LuO3Rh (space group No. 62) | r2SCAN, averaged at 300 K, over all directions | mean hole effective mass mh* 3.18 m0
Al5As3S3 (space group No. 25) | r2SCAN+rVV10, without spin-orbit coupling, averaged at 300 K, over all directions | mean hole effective mass mh* 0.422 m0
As14MoO24 (space group No. 1) | a calculation of effective masses (r2SCAN on HSE06's structure, without spin-orbit coupling) (remark: or more) | mean hole effective mass mh* 50.00 m0 | heaviest principal electron mass 50 m0 | hole effective mass in the heaviest direction 50 m0
F6K2Ti (space group No. 164) | r2SCAN+U+rVV10, without spin-orbit coupling, averaged at 300 K, over all directions | mean hole effective mass mh* 9.74 m0
Br6Cs2NaSb (space group No. 225) | r2SCAN+rVV10, averaged at 300 K | mean hole effective mass mh* 1.92 m0
Ag3VO4 (space group C2/c) | r2SCAN+rVV10, without spin-orbit coupling, averaged at 300 K, over all directions | mean hole effective mass mh* 1.36 m0
Ba5In4Sb6 (space group No. 59) | r2SCAN+rVV10, averaged at 300 K | mean hole effective mass mh* 0.51 m0
F6Hg3S2Ti (space group No. 164) | r2SCAN+U+rVV10, without spin-orbit coupling, averaged at 300 K, over all directions | mean hole effective mass mh* 2.59 m0
Lu2Se3 (space group No. 70) | r2SCAN, averaged at 300 K, over all directions | mean hole effective mass mh* 0.73 m0
MoO12Se3Y2 (space group No. 2) | r2SCAN+rVV10, averaged at 300 K | mean hole effective mass mh* 4.82 m0
CsS3SiTl (space group No. 12) | r2SCAN+rVV10, averaged at 300 K | mean hole effective mass mh* 1.58 m0
rhombohedral CdO3Sn | r2SCAN, averaged at 300 K, over all directions | mean hole effective mass mh* 3.81 m0